crystal & space group & system & experiment & functional & theoretical band gap [eV] \\
\hline
zinc-blende GaP & F-43m & - & band gap = 2.24 eV (sphalerite, 298 K) & HSEsol & 2.19 \\
ordered WS1.5Se0.5 & - & two-dimensional structure, ε_biax = -1% in plane & - & hybrid DFT (HSE06) & 2.39 \\
SiC & P3m1 & - & SiC (4H, P63mc): band gap = 3.28 eV (p-type) & HSE06@PBE & 2.66 \\
ScRh6C2S2 & Pm & +3% biaxial strain in the (100) plane, other dimensions held & - & DFT (PBE) & 0.00 \\
AlGaInP3 & P3m1 & -1% biaxial strain parallel to (0001) & - & HSE06@PBE & 1.92 \\
ZrPbO3 & Amm2 & +2% strain applied along the [010] axis & - & HSE06@PBE & 3.66 \\
Ca3SiTe & P3m1 & fixed Ca3SiSe cell & - & HSE06+D3(BJ)-ATM & 0.94 \\
olivine-type SnMg2S4 & - & +1.2% strain applied along the [010] axis & unstrained SnMg2S4 (orthorhombic, Pnma): band gap = 2.05 eV (approximate) & HSE06@PBE & 3.08 \\